Calculations on gaseous SnOBr (name: bromooxotin) with binary-encounter-Bethe (BEB) theory on Hartree-Fock orbitals with an ωB97M-V threshold (remark: not checked against measurements) yield a rate coefficient for ionization by electron impact (Maxwell–Boltzmann distribution, k_BT_e = 2 eV) of 2.9e-16 m³/s, a rate coefficient for ionization by electron impact (Maxwell–Boltzmann distribution, k_BT_e = 3 eV) of 2.4e-15 m³/s, a rate coefficient for ionization by electron impact (Maxwell–Boltzmann distribution, k_BT_e = 5 eV) of 1.5e-14 m³/s and a rate coefficient for ionization by electron impact (Maxwell–Boltzmann distribution, k_BT_e = 10 eV) of 7.1e-14 m³/s. Calculations on gaseous Te(tBu)F (name: (tert-butyl)fluorotellurium) with binary-encounter-Bethe (BEB) theory on Hartree-Fock orbitals with an ωB97M-V threshold (remark: not checked against measurements) yield a rate coefficient for ionization by electron impact (Maxwell–Boltzmann distribution, k_BT_e = 2 eV) of 7e-16 m³/s, a rate coefficient for ionization by electron impact (Maxwell–Boltzmann distribution, k_BT_e = 3 eV) of 4.3e-15 m³/s, a rate coefficient for ionization by electron impact (Maxwell–Boltzmann distribution, k_BT_e = 5 eV) of 2.3e-14 m³/s and a rate coefficient for ionization by electron impact (Maxwell–Boltzmann distribution, k_BT_e = 10 eV) of 1.1e-13 m³/s. Calculations on gaseous CrO2(NH2)2 (name: diamidodioxochromium) with binary-encounter-Bethe (BEB) theory on Hartree-Fock orbitals with an ωB97M-V threshold (remark: not checked against measurements; its ionization threshold is unsure; Hartree-Fock's electronic state may differ from DFT's; a structure keeps a stray imaginary mode) yield a rate coefficient for ionization by electron impact (Maxwell–Boltzmann distribution, k_BT_e = 2 eV) of 1.8e-16 m³/s, a rate coefficient for ionization by electron impact (Maxwell–Boltzmann distribution, k_BT_e = 3 eV) of 1.4e-15 m³/s, a rate coefficient for ionization by electron impact (Maxwell–Boltzmann distribution, k_BT_e = 5 eV) of 1e-14 m³/s and a rate coefficient for ionization by electron impact (Maxwell–Boltzmann distribution, k_BT_e = 10 eV) of 5.9e-14 m³/s. Calculations on gaseous NbO(OMe) (name: methoxooxoniobium) with binary-encounter-Bethe (BEB) theory on Hartree-Fock orbitals with an ωB97M-V threshold (remark: not checked against measurements; Hartree-Fock's electronic state may differ from DFT's) yield a rate coefficient for ionization by electron impact (Maxwell–Boltzmann distribution, k_BT_e = 2 eV) of 6.1e-16 m³/s, a rate coefficient for ionization by electron impact (Maxwell–Boltzmann distribution, k_BT_e = 3 eV) of 3.3e-15 m³/s, a rate coefficient for ionization by electron impact (Maxwell–Boltzmann distribution, k_BT_e = 5 eV) of 1.6e-14 m³/s and a rate coefficient for ionization by electron impact (Maxwell–Boltzmann distribution, k_BT_e = 10 eV) of 7.5e-14 m³/s. With binary-encounter-Bethe (BEB) theory on Hartree-Fock orbitals with an ωB97M-V threshold, we obtain for gaseous SnCpCl3 (name: trichloro(cyclopentadienyl)tin) (remark: not checked against measurements) a rate coefficient for ionization by electron impact (Maxwell–Boltzmann distribution, k_BT_e = 2 eV) of 5e-16 m³/s, a rate coefficient for ionization by electron impact (Maxwell–Boltzmann distribution, k_BT_e = 3 eV) of 4.2e-15 m³/s, a rate coefficient for ionization by electron impact (Maxwell–Boltzmann distribution, k_BT_e = 5 eV) of 2.8e-14 m³/s and a rate coefficient for ionization by electron impact (Maxwell–Boltzmann distribution, k_BT_e = 10 eV) of 1.5e-13 m³/s. Calculations on gaseous PH2(vinyl) (name: vinylphosphine) with binary-encounter-Bethe (BEB) theory on Hartree-Fock orbitals with an ωB97M-V threshold (remark: not checked against measurements) yield a rate coefficient for ionization by electron impact (Maxwell–Boltzmann distribution, k_BT_e = 2 eV) of 3.1e-16 m³/s, a rate coefficient for ionization by electron impact (Maxwell–Boltzmann distribution, k_BT_e = 3 eV) of 2.3e-15 m³/s, a rate coefficient for ionization by electron impact (Maxwell–Boltzmann distribution, k_BT_e = 5 eV) of 1.4e-14 m³/s and a rate coefficient for ionization by electron impact (Maxwell–Boltzmann distribution, k_BT_e = 10 eV) of 6.9e-14 m³/s. With binary-encounter-Bethe (BEB) theory on Hartree-Fock orbitals with an ωB97M-V threshold, we obtain for gaseous TaF5(C2H4) (name: (ethylene)pentafluorotantalum) (remark: not checked against measurements; Hartree-Fock's electronic state may differ from DFT's) a rate coefficient for ionization by electron impact (Maxwell–Boltzmann distribution, k_BT_e = 2 eV) of 4.5e-17 m³/s, a rate coefficient for ionization by electron impact (Maxwell–Boltzmann distribution, k_BT_e = 3 eV) of 5.9e-16 m³/s, a rate coefficient for ionization by electron impact (Maxwell–Boltzmann distribution, k_BT_e = 5 eV) of 6.2e-15 m³/s and a rate coefficient for ionization by electron impact (Maxwell–Boltzmann distribution, k_BT_e = 10 eV) of 4.9e-14 m³/s. Calculations on gaseous InMe(OH)2 (name: dihydroxo(methyl)indium) with binary-encounter-Bethe (BEB) theory on Hartree-Fock orbitals with an ωB97M-V threshold (remark: not checked against measurements) yield a rate coefficient for ionization by electron impact (Maxwell–Boltzmann distribution, k_BT_e = 2 eV) of 1.4e-16 m³/s, a rate coefficient for ionization by electron impact (Maxwell–Boltzmann distribution, k_BT_e = 3 eV) of 1.3e-15 m³/s, a rate coefficient for ionization by electron impact (Maxwell–Boltzmann distribution, k_BT_e = 5 eV) of 1e-14 m³/s and a rate coefficient for ionization by electron impact (Maxwell–Boltzmann distribution, k_BT_e = 10 eV) of 6e-14 m³/s. With binary-encounter-Bethe (BEB) theory on Hartree-Fock orbitals with an ωB97M-V threshold, we obtain for gaseous WF5(SMe) (name: pentafluoro(methanethiolato)tungsten) (remark: not checked against measurements; Hartree-Fock's electronic state may differ from DFT's) a rate coefficient for ionization by electron impact (Maxwell–Boltzmann distribution, k_BT_e = 2 eV) of 1.4e-16 m³/s, a rate coefficient for ionization by electron impact (Maxwell–Boltzmann distribution, k_BT_e = 3 eV) of 1.2e-15 m³/s, a rate coefficient for ionization by electron impact (Maxwell–Boltzmann distribution, k_BT_e = 5 eV) of 9.8e-15 m³/s and a rate coefficient for ionization by electron impact (Maxwell–Boltzmann distribution, k_BT_e = 10 eV) of 6.4e-14 m³/s. With binary-encounter-Bethe (BEB) theory on Hartree-Fock orbitals with an ωB97M-V threshold, we obtain for gaseous WSCl (name: chlorosulfidotungsten) (remark: not checked against measurements; Hartree-Fock's electronic state may differ from DFT's) a rate coefficient for ionization by electron impact (Maxwell–Boltzmann distribution, k_BT_e = 2 eV) of 3.8e-16 m³/s, a rate coefficient for ionization by electron impact (Maxwell–Boltzmann distribution, k_BT_e = 3 eV) of 3e-15 m³/s, a rate coefficient for ionization by electron impact (Maxwell–Boltzmann distribution, k_BT_e = 5 eV) of 1.9e-14 m³/s and a rate coefficient for ionization by electron impact (Maxwell–Boltzmann distribution, k_BT_e = 10 eV) of 9e-14 m³/s. Calculations on gaseous Mo(C6H6) (name: (benzene)molybdenum) with binary-encounter-Bethe (BEB) theory on Hartree-Fock orbitals with an ωB97M-V threshold (remark: not checked against measurements; Hartree-Fock's electronic state may differ from DFT's) yield a rate coefficient for ionization by electron impact (Maxwell–Boltzmann distribution, k_BT_e = 2 eV) of 4.2e-15 m³/s, a rate coefficient for ionization by electron impact (Maxwell–Boltzmann distribution, k_BT_e = 3 eV) of 1.7e-14 m³/s, a rate coefficient for ionization by electron impact (Maxwell–Boltzmann distribution, k_BT_e = 5 eV) of 6.2e-14 m³/s and a rate coefficient for ionization by electron impact (Maxwell–Boltzmann distribution, k_BT_e = 10 eV) of 2.1e-13 m³/s. With binary-encounter-Bethe (BEB) theory on Hartree-Fock orbitals with an ωB97M-V threshold, we obtain for gaseous W(CO)(PH3) (name: carbonyl(phosphine)tungsten) (remark: not checked against measurements; Hartree-Fock's electronic state may differ from DFT's) a rate coefficient for ionization by electron impact (Maxwell–Boltzmann distribution, k_BT_e = 2 eV) of 1.6e-15 m³/s, a rate coefficient for ionization by electron impact (Maxwell–Boltzmann distribution, k_BT_e = 3 eV) of 7.6e-15 m³/s, a rate coefficient for ionization by electron impact (Maxwell–Boltzmann distribution, k_BT_e = 5 eV) of 3.3e-14 m³/s and a rate coefficient for ionization by electron impact (Maxwell–Boltzmann distribution, k_BT_e = 10 eV) of 1.3e-13 m³/s.